First-principles data

crystal, space group, case, method, remark, result
Ca2N2S, C2/c, "(010) facet, 3.9 Å slab", DFT-PBEsol, -, ionization potential 3.1 eV
Sc8C2N3, C2/m, "(110) facet, 16.6 Å slab", mBEEF, doubtful: it includes the strain energy of another functional's geometry, surface formation energy 1.7 J/m^2
Sc6CN2, C2/m, "(100) facet, 20.6 Å slab", HSEsol, -, electronic density of states near the Fermi level (within about 0.2 eV) 0.467 states/eV per atom
Cu2ScSi, Cmcm, "(001) facet, 9.5 Å slab", DFT-HSE06, doubtful: it includes the strain energy of another functional's geometry, surface formation energy 1.6 J/m^2
Sn2Se3, Pnma, -, DFT-r2SCAN, doubtful, conduction-band effective mass 0.64 m_e
Sn4AuRb3, Pmmn, "Ag_Au, 1 out of 4", DFT-r2SCAN, -, length of lattice vector a 7.264 Å; b-axis length 13.20 Å; cell length c 6.639 Å; avg. dopant–NN distance (4 neighbors) 2.832 Å; per-atom volume change ΔV/V0 0.223 %
SnPd2BaSb, P21/m, "(010) facet, 4.7 Å slab", r2SCAN+SOC, doubtful: it includes the strain energy of another functional's geometry, surface formation energy 0.7 J/m^2
Ta2O5, Cmmm, "neutral v_Ta, 28 atoms/cell", DFT-r2SCAN, -, average outward movement of the atoms coordinating the defect site -0.082 Å; maximum atomic displacement in the host lattice 1.286 Å